DFT results

LaAsTe (Pnma, no. 62), temperature: 300 by DFT (r2SCAN) -> r2SCAN Boltzmann-transport lattice thermal conductivity κl along the best-conducting direction at room temperature 5.51 W/mK, isotopically pure average lattice thermal conductivity at room temperature (r2SCAN, BTE) 4.04 W/mK, fractional four-phonon contribution to the inverse lifetime of heat-carrying phonons at room temperature from Boltzmann transport theory at the r2SCAN level 5.7 %, Λ50 at room temperature (phonon BTE, r2SCAN) 27.3 nm, lattice contribution to the thermal conductivity along a at room temperature (Boltzmann transport, r2SCAN functional) 3.65 W/mK, b-axis κl at room temperature obtained by solving the BTE with the r²SCAN functional 5.51 W/mK
Sn2InNa (P2_12_12_1, no. 19), temperature: 300 by DFT (r2SCAN) -> r2SCAN Boltzmann-transport lattice thermal conductivity κl along the best-conducting direction at room temperature 1.05 W/mK, isotopically pure average lattice thermal conductivity at room temperature (r2SCAN, BTE) 0.86 W/mK, fractional four-phonon contribution to the inverse lifetime of heat-carrying phonons at room temperature from Boltzmann transport theory at the r2SCAN level 12.6 %, Λ50 at room temperature (phonon BTE, r2SCAN) 26.7 nm, lattice contribution to the thermal conductivity along a at room temperature (Boltzmann transport, r2SCAN functional) 1.05 W/mK, b-axis κl at room temperature obtained by solving the BTE with the r²SCAN functional 0.74 W/mK
AgCuZrTe3 (C2/m), temperature: 300 by r2SCAN+rVV10 -> r2SCAN Boltzmann-transport lattice thermal conductivity κl along the best-conducting direction at room temperature 1.69 W/mK, isotopically pure average lattice thermal conductivity at room temperature (r2SCAN, BTE) 1.30 W/mK, fractional four-phonon contribution to the inverse lifetime of heat-carrying phonons at room temperature from Boltzmann transport theory at the r2SCAN level 16.0 %, Λ50 at room temperature (phonon BTE, r2SCAN) 45.1 nm, lattice contribution to the thermal conductivity along a at room temperature (Boltzmann transport, r2SCAN functional) 1.31 W/mK, b-axis κl at room temperature obtained by solving the BTE with the r²SCAN functional 1.69 W/mK
orthorhombic distrontium silicide, temperature: 300 by DFT (r2SCAN) -> r2SCAN Boltzmann-transport lattice thermal conductivity κl along the best-conducting direction at room temperature 1.65 W/mK, isotopically pure average lattice thermal conductivity at room temperature (r2SCAN, BTE) 1.53 W/mK, fractional four-phonon contribution to the inverse lifetime of heat-carrying phonons at room temperature from Boltzmann transport theory at the r2SCAN level 9.4 %, Λ50 at room temperature (phonon BTE, r2SCAN) 15.8 nm, lattice contribution to the thermal conductivity along a at room temperature (Boltzmann transport, r2SCAN functional) 1.39 W/mK, b-axis κl at room temperature obtained by solving the BTE with the r²SCAN functional 1.65 W/mK
AlEr2Te (Cmcm, no. 63), temperature: 300 by DFT (r2SCAN) (remark: without scattering by electrons; metallic, and in good metals electrons carry most of the heat; the lattice part leaves out scattering by electrons, so may be too high) -> r2SCAN Boltzmann-transport lattice thermal conductivity κl along the best-conducting direction at room temperature 8.59 W/mK, isotopically pure average lattice thermal conductivity at room temperature (r2SCAN, BTE) 7.07 W/mK, lattice contribution to the thermal conductivity along a at room temperature (Boltzmann transport, r2SCAN functional) 8.35 W/mK, b-axis κl at room temperature obtained by solving the BTE with the r²SCAN functional 3.81 W/mK, c-axis lattice thermal conductivity at room temperature from the Boltzmann transport equation with r2SCAN 8.59 W/mK
ZrGeTe4 (Cmc2_1, no. 36), temperature: 300 by r2SCAN+rVV10 -> r2SCAN Boltzmann-transport lattice thermal conductivity κl along the best-conducting direction at room temperature 7.44 W/mK, isotopically pure average lattice thermal conductivity at room temperature (r2SCAN, BTE) 3.80 W/mK, fractional four-phonon contribution to the inverse lifetime of heat-carrying phonons at room temperature from Boltzmann transport theory at the r2SCAN level 5.0 %, Λ50 at room temperature (phonon BTE, r2SCAN) 51.1 nm, lattice contribution to the thermal conductivity along a at room temperature (Boltzmann transport, r2SCAN functional) 7.44 W/mK, b-axis κl at room temperature obtained by solving the BTE with the r²SCAN functional 1.03 W/mK
Pt4BaAs6 (C2/c, no. 15), temperature: 300 by DFT (r2SCAN) -> r2SCAN Boltzmann-transport lattice thermal conductivity κl along the best-conducting direction at room temperature 9.78 W/mK, isotopically pure average lattice thermal conductivity at room temperature (r2SCAN, BTE) 9.09 W/mK, fractional four-phonon contribution to the inverse lifetime of heat-carrying phonons at room temperature from Boltzmann transport theory at the r2SCAN level 3.5 %, Λ50 at room temperature (phonon BTE, r2SCAN) 97.9 nm, lattice contribution to the thermal conductivity along a at room temperature (Boltzmann transport, r2SCAN functional) 9.02 W/mK, b-axis κl at room temperature obtained by solving the BTE with the r²SCAN functional 9.78 W/mK